Calculated properties

formula & space group & case & functional & remark & shortest distance from Ar to the nearest Ar [Å] & shortest distance from Ar to the nearest Ta [Å] & shortest distance from Ta to the nearest Ta [Å] \\
\hline
Ta & Im$\bar{3}$m & argon atoms randomly occupying tantalum lattice sites, 3.0 defects per 100 lattice sites & PBEsol & many defects may have changed form on relaxing & 2.58 & 2.51 & 2.68 \\